[r²SCAN+rVV10] β-Si3N4(0001) with 6.0 F and 6.0 NH per nm², etch step (*N)2SiF2 + Cl(g) → (*N)SiClF2 + *N• (Cl• breaking the Si-N back bond, from the Si side; once the site has reacted with 1 HF; the site also has a dative bond to *NH2), 1.50 nm² cell (remark: not checked against measurements; other bonds change too; without the halogen atom's spin-orbit coupling): E(product) − E(separated reactants) = -0.83 eV, energy change of reaction from isolated reactants to product, best site found = -0.85 eV
[r²SCAN ΔSCF] amorphous oxide of In and Zn in the atomic ratio 2:1, metal with a share of the trapped electrons at an O vacancy holding one H (charge -1; with two electrons trapped on metals) (remark: not checked against measurements; a learned potential made the glass; without the cell's charged background, about 0.2 eV higher per unit of positive charge; most sites may ionize in a larger cell; some sites aren't minima in HSE06; some sites include a lasting rearrangement of the glass; most sites are probably less stable than at charge +1): In 3d BE shift vs. the defect-free film's In mean (average of 32 In sites) = -0.31 eV, In 3d BE shift vs. the defect-free film's In mean (lowest of 32 In sites) = -0.70 eV, shift in In 3d core-electron binding energy (ΔCEBE) from the In average of the film without defects, maximum of 32 indium sites = 0.12 eV, avg. ΔBE(In 3d) (5 sites bonded to 3 O, vs. mean In BE of the defect-free film) = -0.36 eV, In 3d core-level binding energy shift relative to the In average in the defect-free film, averaged over the 8 sites bonded to 3 O and 1 H = -0.20 eV, avg. ΔBE(In 3d) (16 sites bonded to 4 O, vs. mean In BE of the defect-free film) = -0.30 eV
[DD-r²SCAN] C [Fd-3m], Be-vacancy complex (Va_C–Be_C), ground-state structure at each charge state q: (0/-) thermodynamic transition level above the valence band edge = 2.07 eV, ∂(ε(0/-1) − E_VBM)/∂P = 3 meV/GPa, linear pressure coefficient of E_CBM − ε(0/-1) = 2 meV/GPa
[DD-r²SCAN] baddeleyite-type HfO2, vacancy-Sc pair (Va_O–Sc_Hf), on O bonded to 3 Hf at 2.08 Å on average, magnetization 1 μB per cell at charge +2 and 0 μB per cell at charge +1 (remark: from an extrapolated curve; such values missed their lab check): lattice relaxation energy in charge state +2, starting from the relaxed structure of charge state +1 = 1.19 eV, Huang-Rhys parameter for charge state +2, from the relaxed geometry of charge state +1 = 35